{"compound": "Pt2Ag", "space_group": "P-3m1", "method": "r²SCAN, intrinsic part, bands filled at 300 K", "r2SCAN spin Hall conductivity with spin polarization parallel to the spin current [ħ/e S/cm]": 184, "spin Hall conductivity (r2SCAN) [ħ/e S/cm]": 1291}
{"compound": "Pt2AlO2", "space_group": "P-3m1", "method": "r²SCAN, intrinsic part, bands filled at 300 K", "remark": "without its moments", "r2SCAN spin Hall conductivity with spin polarization parallel to the spin current [ħ/e S/cm]": 686, "spin Hall conductivity (r2SCAN) [ħ/e S/cm]": 514}
{"compound": "NaSrTiReO6", "space_group": "P4mm", "method": "r²SCAN, intrinsic part, bands filled at 300 K", "remark": "without its moments", "r2SCAN spin Hall conductivity with spin polarization parallel to the spin current [ħ/e S/cm]": 87, "spin Hall conductivity (r2SCAN) [ħ/e S/cm]": -46}
{"compound": "rhombohedral PtAlO2", "space_group": "R-3m", "method": "r²SCAN, intrinsic part, bands filled at 300 K", "r2SCAN spin Hall conductivity with spin polarization parallel to the spin current [ħ/e S/cm]": 530, "spin Hall conductivity (r2SCAN) [ħ/e S/cm]": 354}
{"compound": "tetragonal ThBiSb", "space_group": "I4/mmm", "method": "r²SCAN, intrinsic part, bands filled at 300 K", "r2SCAN spin Hall conductivity with spin polarization parallel to the spin current [ħ/e S/cm]": 243, "spin Hall conductivity (r2SCAN) [ħ/e S/cm]": 111}
{"compound": "rhombohedral Ta3Mo4Sb", "space_group": "R3", "method": "r²SCAN, intrinsic part, bands filled at 300 K", "r2SCAN spin Hall conductivity with spin polarization parallel to the spin current [ħ/e S/cm]": 315, "spin Hall conductivity (r2SCAN) [ħ/e S/cm]": -694}
{"compound": "tetragonal SrBiHfO4", "space_group": "I4mm", "method": "r²SCAN, intrinsic part, bands filled at 300 K", "r2SCAN spin Hall conductivity with spin polarization parallel to the spin current [ħ/e S/cm]": 28, "spin Hall conductivity (r2SCAN) [ħ/e S/cm]": -11}
{"compound": "rhombohedral Pa2PbC", "space_group": "R-3m", "method": "r²SCAN, intrinsic part, bands filled at 300 K", "r2SCAN spin Hall conductivity with spin polarization parallel to the spin current [ħ/e S/cm]": 353, "spin Hall conductivity (r2SCAN) [ħ/e S/cm]": -456}
{"compound": "cubic InPo", "space_group": "Pm-3m", "method": "r²SCAN, intrinsic part, bands filled at 300 K", "r2SCAN spin Hall conductivity with spin polarization parallel to the spin current [ħ/e S/cm]": 0, "spin Hall conductivity (r2SCAN) [ħ/e S/cm]": 721}
{"compound": "D024 ZrPt3", "space_group": "P63/mmc", "method": "r²SCAN, intrinsic part, bands filled at 300 K", "remark": "two meshes differ by 12", "r2SCAN spin Hall conductivity with spin polarization parallel to the spin current [ħ/e S/cm]": 24}
{"compound": "tetragonal Sc4SbTe3", "space_group": "I4/mmm", "method": "r²SCAN, intrinsic part, bands filled at 300 K", "r2SCAN spin Hall conductivity with spin polarization parallel to the spin current [ħ/e S/cm]": 24, "spin Hall conductivity (r2SCAN) [ħ/e S/cm]": 0}
{"compound": "rhombohedral Pt5Al2O4", "space_group": "R-3m", "method": "r²SCAN, intrinsic part, bands filled at 300 K", "r2SCAN spin Hall conductivity with spin polarization parallel to the spin current [ħ/e S/cm]": 656, "spin Hall conductivity (r2SCAN) [ħ/e S/cm]": 562}
{"compound": "PtAuInBi", "space_group": "P21/m", "method": "r²SCAN, intrinsic part, bands filled at 300 K", "r2SCAN spin Hall conductivity with spin polarization parallel to the spin current [ħ/e S/cm]": 359, "spin Hall conductivity (r2SCAN) [ħ/e S/cm]": 779}
{"compound": "tetragonal Tl2In", "space_group": "I4/mmm", "method": "r²SCAN, intrinsic part, bands filled at 300 K", "r2SCAN spin Hall conductivity with spin polarization parallel to the spin current [ħ/e S/cm]": 182, "spin Hall conductivity (r2SCAN) [ħ/e S/cm]": -484}
{"compound": "trigonal Pt7Al3O6", "space_group": "P-3m1", "method": "r²SCAN, intrinsic part, bands filled at 300 K", "r2SCAN spin Hall conductivity with spin polarization parallel to the spin current [ħ/e S/cm]": 766, "spin Hall conductivity (r2SCAN) [ħ/e S/cm]": 683}
{"compound": "hexagonal BaPtBi", "space_group": "P-6m2", "method": "r²SCAN, intrinsic part, bands filled at 300 K", "r2SCAN spin Hall conductivity with spin polarization parallel to the spin current [ħ/e S/cm]": 517, "spin Hall conductivity (r2SCAN) [ħ/e S/cm]": 269}
{"compound": "W3Mo", "space_group": "Pm-3n", "method": "r²SCAN, intrinsic part, bands filled at 300 K", "r2SCAN spin Hall conductivity with spin polarization parallel to the spin current [ħ/e S/cm]": 0, "spin Hall conductivity (r2SCAN) [ħ/e S/cm]": -1597}
{"compound": "cubic thorium monoselenide", "space_group": "Fm-3m", "method": "r²SCAN, intrinsic part, bands filled at 300 K", "r2SCAN spin Hall conductivity with spin polarization parallel to the spin current [ħ/e S/cm]": 0, "spin Hall conductivity (r2SCAN) [ħ/e S/cm]": -271}
{"compound": "Hf3Ta7C6", "space_group": "R-3m", "method": "r²SCAN, intrinsic part, bands filled at 300 K", "r2SCAN spin Hall conductivity with spin polarization parallel to the spin current [ħ/e S/cm]": 32, "spin Hall conductivity (r2SCAN) [ħ/e S/cm]": -1026}
{"compound": "trigonal PaU3MoRe", "space_group": "P3m1", "method": "r²SCAN, intrinsic part, bands filled at 300 K", "r2SCAN spin Hall conductivity with spin polarization parallel to the spin current [ħ/e S/cm]": 748, "spin Hall conductivity (r2SCAN) [ħ/e S/cm]": -1231}
{"compound": "trigonal HgPt2Se3", "space_group": "P-3m1", "method": "r²SCAN, intrinsic part, bands filled at 300 K", "remark": "two meshes differ by 41", "r2SCAN spin Hall conductivity with spin polarization parallel to the spin current [ħ/e S/cm]": 59}
{"compound": "tetragonal hafnium silicon telluride", "space_group": "P4/nmm", "method": "r²SCAN, intrinsic part, bands filled at 300 K", "r2SCAN spin Hall conductivity with spin polarization parallel to the spin current [ħ/e S/cm]": 15, "spin Hall conductivity (r2SCAN) [ħ/e S/cm]": -197}
{"compound": "triclinic Pd4Pt16As5Se11", "space_group": "P1", "method": "r²SCAN, intrinsic part, bands filled at 300 K", "r2SCAN spin Hall conductivity with spin polarization parallel to the spin current [ħ/e S/cm]": 504, "spin Hall conductivity (r2SCAN) [ħ/e S/cm]": 302}
{"compound": "tetragonal tungsten monoboride", "method": "r²SCAN, intrinsic part, bands filled at 300 K", "r2SCAN spin Hall conductivity with spin polarization parallel to the spin current [ħ/e S/cm]": 39, "spin Hall conductivity (r2SCAN) [ħ/e S/cm]": -202}
{"compound": "MgRu2RhIr2", "space_group": "P4mm", "method": "r²SCAN, intrinsic part, bands filled at 300 K", "r2SCAN spin Hall conductivity with spin polarization parallel to the spin current [ħ/e S/cm]": 258, "spin Hall conductivity (r2SCAN) [ħ/e S/cm]": 875}
{"compound": "HfGeTe", "space_group": "P4/nmm", "method": "r²SCAN, intrinsic part, bands filled at 300 K", "r2SCAN spin Hall conductivity with spin polarization parallel to the spin current [ħ/e S/cm]": 54, "spin Hall conductivity (r2SCAN) [ħ/e S/cm]": -242}
{"compound": "rock-salt thorium monoantimonide", "method": "r²SCAN, intrinsic part, bands filled at 300 K", "r2SCAN spin Hall conductivity with spin polarization parallel to the spin current [ħ/e S/cm]": 0, "spin Hall conductivity (r2SCAN) [ħ/e S/cm]": -185}
{"compound": "tetragonal LaBiTe", "space_group": "P4/nmm", "method": "r²SCAN, intrinsic part, bands filled at 300 K", "r2SCAN spin Hall conductivity with spin polarization parallel to the spin current [ħ/e S/cm]": 106, "spin Hall conductivity (r2SCAN) [ħ/e S/cm]": 259}
{"compound": "cubic Li2IrAg", "space_group": "Fm-3m", "method": "r²SCAN, intrinsic part, bands filled at 300 K", "r2SCAN spin Hall conductivity with spin polarization parallel to the spin current [ħ/e S/cm]": 0, "spin Hall conductivity (r2SCAN) [ħ/e S/cm]": 912}
{"compound": "tetragonal Ta4NiAl", "space_group": "I422", "method": "r²SCAN, intrinsic part, bands filled at 300 K", "r2SCAN spin Hall conductivity with spin polarization parallel to the spin current [ħ/e S/cm]": 154, "spin Hall conductivity (r2SCAN) [ħ/e S/cm]": -159}
{"compound": "orthorhombic Ta4CoGe", "space_group": "Cmme", "method": "r²SCAN, intrinsic part, bands filled at 300 K", "r2SCAN spin Hall conductivity with spin polarization parallel to the spin current [ħ/e S/cm]": 199, "spin Hall conductivity (r2SCAN) [ħ/e S/cm]": -781}
{"compound": "HfTaW3Re", "space_group": "R3m", "method": "r²SCAN, intrinsic part, bands filled at 300 K", "r2SCAN spin Hall conductivity with spin polarization parallel to the spin current [ħ/e S/cm]": 197, "spin Hall conductivity (r2SCAN) [ħ/e S/cm]": -1006}